DFT results

1. monoclinic Fr1 I3 Ti1 in C2/m: r²SCAN+U+rVV10 d_NN(Ti–I) 2.92 Å, d_NN(Fr–I) 4.11 Å
2. orthorhombic Ba1 Li1 Lu1 O3 in Cmcm: DFT-r2SCAN d_NN(Li–O) 1.88 Å, d_NN(Lu–O) 2.22 Å, d_NN(Ba–O) 2.75 Å
3. Sr2CaMgSe4 in P2/m: r²SCAN+rVV10 d_NN(Mg–Se) 2.86 Å, d_NN(Ca–Se) 2.93 Å, d_NN(Sr–Se) 3.04 Å
4. cubic Co6 Ga1 La12 in Im-3: DFT-r2SCAN first-neighbor distance r(Co–Co) 2.27 Å, d_NN(La–Co) 2.80 Å, d_NN(La–Ga) 3.67 Å
5. hexagonal P1 Sc5 Sn3 in P6_3/mcm: DFT-r2SCAN d_NN(Sc–P) 2.58 Å, d_NN(Sc–Sn) 2.99 Å
6. cubic Ir2 Te4 Zn1 in Fd-3m: r²SCAN+rVV10 d_NN(Ir–Te) 2.66 Å, d_NN(Zn–Te) 2.68 Å
7. V2MoCr in F-43m: DFT-r2SCAN d_NN(V–Cr) 2.58 Å, d_NN(V–Mo) 2.58 Å
8. triclinic Ga2 Mg13 in P-1: DFT-r2SCAN d_NN(Mg–Ga) 2.71 Å, first-neighbor distance r(Mg–Mg) 2.96 Å
9. RhSbTe in P21/c: DFT-r2SCAN d_NN(Rh–Sb) 2.62 Å, d_NN(Rh–Te) 2.65 Å
10. monoclinic K1 Sn1 Te4 V1 in Pm: r²SCAN+rVV10 d_NN(V–Te) 2.76 Å, d_NN(Sn–Te) 2.93 Å, d_NN(K–Te) 3.48 Å
11. orthorhombic C1 Co2 Nd2 Si1 in Immm: DFT-r2SCAN d_NN(Co–C) 1.78 Å, d_NN(Co–Si) 2.32 Å, d_NN(Nd–C) 2.60 Å
12. tetragonal Bi1 In2 Pd9 in P4/mmm: DFT-r2SCAN d_NN(Pd–In) 2.81 Å, first-neighbor distance r(Pd–Pd) 2.82 Å, d_NN(Pd–Bi) 2.84 Å
13. Rb2Np2PuTe6 in C2/m: r²SCAN+rVV10 d_NN(Np–Te) 3.11 Å, d_NN(Pu–Te) 3.13 Å, d_NN(Rb–Te) 3.64 Å
14. Ca2YHfP4 in P2/m: DFT-r2SCAN d_NN(Hf–P) 2.66 Å, d_NN(Y–P) 2.79 Å, d_NN(Ca–P) 2.85 Å
15. tetragonal In1 Ru1 Y2 in P4/mmm: DFT-r2SCAN d_NN(Y–Ru) 2.96 Å, d_NN(Y–In) 3.29 Å
16. monoclinic Ga3 Ir1 Mg1 in P2_1/m: DFT-r2SCAN d_NN(Ir–Ga) 2.51 Å, d_NN(Mg–Ir) 2.75 Å
17. trigonal As4 Cu2 Mg2 Sr3 in P-3m1: DFT-r2SCAN d_NN(Cu–As) 2.49 Å, d_NN(Mg–As) 2.63 Å, d_NN(Sr–As) 3.18 Å
18. tetragonal Fr4 Hf1 Te4 in I-42m: r²SCAN+rVV10 d_NN(Hf–Te) 2.72 Å, d_NN(Fr–Te) 3.92 Å
19. rhombohedral Cu1 Mn3 S8 Sn2 in R3m: DFT-r2SCAN d_NN(Cu–S) 2.28 Å, d_NN(Mn–S) 2.43 Å, d_NN(Sn–S) 2.44 Å
20. tetragonal C1 Co1 Y1 in P4/mmm: DFT-r2SCAN d_NN(Co–C) 1.81 Å, d_NN(Y–C) 2.52 Å
21. monoclinic Au2 Pd5 Zn2 in C2/m: DFT-r2SCAN d_NN(Pd–Zn) 2.62 Å, first-neighbor distance r(Pd–Pd) 2.70 Å, d_NN(Pd–Au) 2.71 Å
22. NaRaBO3 in C2/m: DFT-r2SCAN d_NN(B–O) 1.39 Å, d_NN(Na–O) 2.41 Å, d_NN(Ra–O) 2.82 Å
23. orthorhombic ordered Ta0.5Nb0.5As in Imm2: DFT-r2SCAN d_NN(Ta–As) 2.61 Å, d_NN(Nb–As) 2.62 Å
24. monoclinic Cl6 K5 Tl1 in C2/m: r²SCAN+rVV10 d_NN(K–Cl) 3.08 Å, d_NN(Tl–Cl) 3.18 Å
25. MnNi6Al in P4/mmm: DFT-r2SCAN d_NN(Ni–Al) 2.49 Å, first-neighbor distance r(Ni–Ni) 2.49 Å, d_NN(Mn–Ni) 2.51 Å
26. orthorhombic Ge1 La1 Mg1 in Pnma: DFT-r2SCAN d_NN(Mg–Ge) 2.77 Å, d_NN(La–Ge) 3.21 Å
27. cubic Cu1 Ga1 Sc1 Ti1 in F-43m: DFT-r2SCAN d_NN(Sc–Cu) 2.78 Å, d_NN(Sc–Ga) 2.78 Å, d_NN(Ti–Cu) 2.78 Å
28. trigonal Cl9 Cr2 Rb3 Sr1 in P-3m1: r²SCAN+U+rVV10 d_NN(Cr–Cl) 2.47 Å, d_NN(Sr–Cl) 2.78 Å, d_NN(Rb–Cl) 3.53 Å
29. Fr3NpF6 in C2/m: r²SCAN+U d_NN(Np–F) 2.32 Å, d_NN(Fr–F) 2.98 Å
30. KPbF3 in P213: DFT-r2SCAN d_NN(Pb–F) 2.37 Å, d_NN(K–F) 2.62 Å
31. tetragonal Ag1 La3 Y4 in P4/mmm: DFT-r2SCAN d_NN(Y–Ag) 3.16 Å, d_NN(La–Y) 3.65 Å
32. trigonal Ag1 Ca1 Cl6 Sc1 in P-31c: r²SCAN+rVV10 d_NN(Sc–Cl) 2.49 Å, d_NN(Ca–Cl) 2.71 Å, d_NN(Ag–Cl) 2.75 Å